DFT results

HSE06 hybrid DFT gives a Mn_Hf center in baddeleyite-type hafnium(IV) oxide (charge -1, spin 2, about C1 symmetry, nucleus: Mn with 6 O at 1.88 to 2.26 Å, part of the defect and with the most spin) a net unpaired spin inside the atomic Voronoi polyhedron of 3.849 electrons, a Ns↑ − Ns↓ in the atom's PAW sphere of 0.023 electrons, an integrated p spin density inside the atomic PAW sphere of 0.027 electrons and a d contribution to the site's PAW-sphere spin magnetisation of 3.767 electrons.

HSE06 hybrid DFT predicts that the Va_C-O_C associate in 4H-carborundum (4H polytype, charge -1, spin 1/2, on the hexagonal site of C and the quasi-cubic site of C, about Cs symmetry, nucleus: Si with 3 C at 1.90 to 1.97 Å and 1 Si at 2.42 Å, 2.42 Å from the atom with the most spin, mean of 2 alike) has a net unpaired spin inside the atomic Voronoi polyhedron of 0.114 electrons, a Ns↑ − Ns↓ in the atom's PAW sphere of 0.011 electrons, an integrated p spin density inside the atomic PAW sphere of 0.025 electrons and a d contribution to the site's PAW-sphere spin magnetisation of 0.007 electrons.

DD-PBE0 on HSE06 geometries predicts that the F_i-P_Si associate in low quartz (silicon(IV) oxide) (charge +1, spin 1/2, about C1 symmetry, nucleus: Si with 4 O at 1.59 to 1.68 Å, 1.68 Å from the atom with the most spin) (remark: HSE06, which gave the structure, may spread the hole too far) has a net unpaired spin inside the atomic Voronoi polyhedron of -0.002 electrons.

DD-PBE0 on HSE06 geometries predicts that Au on Si's site next to interstitial C in diamond cubic Si in Fd-3m (charge -2, spin 1/2, about Cs symmetry, nucleus: Si with 1 C at 1.82 Å, 3 Si at 2.34 to 2.49 Å and 1 Au at 2.52 Å, 1.82 Å from the atom with the most spin) (remark: another electronic state than HSE06's) has a net unpaired spin inside the atomic Voronoi polyhedron of 0.011 electrons.

HSE06 hybrid DFT gives O on N's site in beta-Si3N4 in P63/m (charge -2, spin 1/2, on the N site with 3 Si at a mean 1.74 Å, about C1 symmetry, nucleus: Si with 4 N at 1.73 to 1.74 Å, 3.1 Å from the atom with the most spin) (remark: this charge is never the stable one) a net unpaired spin inside the atomic Voronoi polyhedron of 0.016 electrons, a Ns↑ − Ns↓ in the atom's PAW sphere of 0.006 electrons, an integrated p spin density inside the atomic PAW sphere of 0.008 electrons and a d contribution to the site's PAW-sphere spin magnetisation of 0.001 electrons.

PBEsol on HSE06 geometries gives the H_i-Va_Si associate in zinc-blende SiGe (an ordered alloy, charge -1, spin 1, about C3v symmetry, nucleus: Ge with 4 Si at 2.40 to 2.42 Å, 4.09 Å from the atom with the most spin, mean of 6 alike) a net unpaired spin inside the atomic Voronoi polyhedron of 0.029 electrons.

r2SCAN on HSE06 geometries predicts that a N_O center in rutile tin(IV) oxide in P42/mnm (charge +1, spin 1, about Cs symmetry, nucleus: Sn with 5 O at 2.00 to 2.07 Å and 1 N at 2.16 Å, 2.16 Å from the atom with the most spin) (remark: this charge is never the stable one) has a net unpaired spin inside the atomic Voronoi polyhedron of -0.008 electrons.

r2SCAN on HSE06 geometries predicts that Cu on C's site in C in Fd-3m (charge +1, spin 1, about C3v symmetry, nucleus: C with 4 C at 1.52 to 1.55 Å, 3.92 Å from the atom with the most spin, mean of 6 alike) has a net unpaired spin inside the atomic Voronoi polyhedron of 0.036 electrons.

DD-PBE0 on HSE06 geometries gives an O_i center in A-lanthanum sesquioxide (charge +1, spin 1/2, about Ci symmetry, nucleus: La with 7 O at 2.29 to 2.73 Å, 2.6 Å from the atom with the most spin, mean of 2 alike) (remark: this charge is never the stable one) a net unpaired spin inside the atomic Voronoi polyhedron of 0.000 electrons.